Calculations on Sr6Pt2Au [P-31m] ((0001) in-plane biaxial strain of +1.2%) with r2SCAN meta-GGA yield a strain normal to the (0001) plane of -1.076 %.
Calculations on TiV2NiSi2 [R-3m] ((0001) in-plane biaxial strain of -4.5%) with r2SCAN meta-GGA yield a strain normal to the (0001) plane of 5.190 %.
With HSE06 hybrid DFT, we obtain for Mg2AlBiO6 [R3] ((0001) in-plane biaxial strain of +0.8%) a strain normal to the (0001) plane of -0.519 %.
With r2SCAN meta-GGA, we obtain for Ti6O [P-31c] ((0001) in-plane biaxial strain of +1%) a strain normal to the (0001) plane of -0.547 %.
With r2SCAN meta-GGA, we obtain for Ti2SiMoC4 [P3m1] ((0001) in-plane biaxial strain of -3%) a strain normal to the (0001) plane of 2.306 %.
With r2SCAN meta-GGA, we obtain for BaCu4As2 [R-3m] ((0001) in-plane biaxial strain of -1.6%) a strain normal to the (0001) plane of 1.063 %.
Calculations on Ta2WSiC4 [P3m1] ((0001) in-plane biaxial strain of +0.75%) with r2SCAN meta-GGA yield a strain normal to the (0001) plane of -0.636 %.
With r2SCAN meta-GGA, we obtain for TaSiC2 [P3m1] ((0001) in-plane biaxial strain of -1.6%) a strain normal to the (0001) plane of 1.026 %.
Calculations on TaNb6WC4 [P3m1] (+0.5% biaxial strain in the (0001) plane) with r2SCAN meta-GGA yield a strain normal to the (0001) plane of -0.292 %.
Calculations on Pt2AuSn4 [R-3m] ((0001) in-plane biaxial strain of +3%) with r2SCAN meta-GGA yield a strain normal to the (0001) plane of -1.782 %.
With r2SCAN meta-GGA, we obtain for Zr5Ge3 [P63/mcm] ((0001) in-plane biaxial strain of +2%) a strain normal to the (0001) plane of -0.795 %.
With r2SCAN meta-GGA, we obtain for Zr4NiGaN2 [P-6m2] (+1.5% biaxial strain in the (0001) plane) a strain normal to the (0001) plane of -1.583 %.
Calculations on ordered Ba0.8Ca0.2Te [R-3m] ((0001) in-plane biaxial strain of +3%) with HSE06 hybrid DFT yield a strain normal to the (0001) plane of -2.878 %.
Calculations on Sc2Au2Cd3 [R-3m] (-3.6% biaxial strain in the (0001) plane) with r2SCAN meta-GGA yield a strain normal to the (0001) plane of 3.422 %.
With DFT (PBEsol), we obtain for MnFe3Si4 [R3] ((0001) in-plane biaxial strain of +0.8%) a strain normal to the (0001) plane of -0.441 %.
Calculations on CuGaSi2O6 [R3] ((0001) in-plane biaxial strain of -2%) with HSE06 hybrid DFT yield a strain normal to the (0001) plane of 1.369 %.
Calculations on WMoSSe2Te [P3m1] ((0001) in-plane biaxial strain of -2%) with r2SCAN+D3(BJ) yield a strain normal to the (0001) plane of 0.865 %.
Calculations on CaYZn2Ga2 [P-3m1] ((0001) in-plane biaxial strain of +2%) with r2SCAN meta-GGA yield a strain normal to the (0001) plane of -1.665 %.
Calculations on AlB2-type CrB2 ((0001) in-plane biaxial strain of -1%) with DFT (PBEsol) yield a strain normal to the (0001) plane of 1.449 %.
With HSE06 hybrid DFT, we obtain for Sc6AsN5 [P31m] ((0001) in-plane biaxial strain of +0.5%) a strain normal to the (0001) plane of -0.820 %.
With HSE06 hybrid DFT, we obtain for Pb6SSe4Te [P3m1] ((0001) in-plane biaxial strain of +1.2%) a strain normal to the (0001) plane of -1.213 %.
Calculations on FeCo4Ga3 [R-3m] ((0001) in-plane biaxial strain of -2%) with DFT (PBEsol) yield a strain normal to the (0001) plane of 1.555 %.
With HSE06 hybrid DFT, we obtain for Mg3Nb6O11 [P-3m1] ((0001) in-plane biaxial strain of -1.5%) a strain normal to the (0001) plane of 1.115 %.
Calculations on W3Se2Te4 [P-6m2] ((0001) in-plane biaxial strain of +1%) with r2SCAN+rVV10 yield a strain normal to the (0001) plane of -0.407 %.